GGA-PBEsol gives BaCaVO4 (I4mm) a DOS within ~0.2 eV of EF of 0.366 states/eV per atom, a spin polarization near the Fermi level of 84.36 % and a largest single-site spin moment (m_max) of 0.840 μ_B. r²SCAN gives Sn2O (P-3m1) a DOS within ~0.2 eV of EF of 0.359 states/eV per atom and an average electron speed at the Fermi level of 10.55 10⁵ m/s.